DFT results

formula & space group & case & functional & result & experiment \\
\hline
CaNb2Pt2 & I4/mmm & - & r2SCAN+SOC & average volume per atom 21 Å3/atom & - \\
BeZnPb2Sb2As2 & P1 & - & DFT-HSE06 & average volume per atom 28 Å3/atom & - \\
Al3P2Sb & Imm2 & - & DFT (LDA) & calculated band gap 0.6 eV & - \\
Cd2La & No. 227 & - & r2SCAN+SOC & enthalpy of formation -0.4 eV atom⁻¹ & - \\
ordered Mg0.5Zn0.5 & No. 65 & - & HSE12 & calculated band gap 0.0 eV & Mg0.5Zn0.5 (phase not stated): band gap = 0 eV (metallic, no gap) \\
Au2IrCoSr8 & No. 139 & - & DFT (LDA) & density of states within about 0.4 eV of the Fermi energy 0.836 states/eV per atom & - \\
AgF & No. 194 & +2.4% biaxial strain in the (0001) plane, other dimensions held & DFT-r2SCAN & strain energy 6.271 meV/atom; average in-plane normal stress (+ tensile, − compressive) 2.790 GPa & - \\
B6P & No. 166 & - & DFT (LDA) & reciprocal of the direction-averaged inverse hole effective mass 0.752 m_e & - \\
In4NP3 & No. 156 & - & GFN1-xTB (tight binding) & lowest ω_opt(Γ) (< 0 if imaginary) 35.08 1/cm & - \\
CdHgTeSe & Cm & - & PET-MAD-S 1.6 (machine-learned potential) & modulus of rigidity (Hill average) 13.26 GPa; Hill Young's modulus E_H 36.02 GPa; polycrystalline Poisson's ratio ν (Hill average) 0.358; polycrystalline longitudinal sound velocity 2.992 km s⁻¹; shear sound speed (polycrystalline) 1.407 km s⁻¹; Debye temperature (elastic) 148.2 K & - \\
Cr6N & No. 162 & on the lattice of Cr6O & DFT-HSE06 & calculated band gap 0.0 eV & - \\
InZnPt2Sr & No. 119 & - & DFT-r2SCAN & bulk resistivity at room temperature 12 μΩ·cm & - \\